Calculated properties

## elementary step CH3CH2I* → CH3CHI* + H* on Cl-covered Rh(111) with 6.0 preadsorbed Cl atoms per nm², lateral cell area: 1.01 nm²
optB88-vdW//rev-vdW-DF2 results
remark: the same calculation in rev-vdW-DF2 missed its lab check on clean surfaces' barriers; the clean surface's value is doubtful
ΔEa,app (covered − clean), with gas-phase reference states: 0.84 eV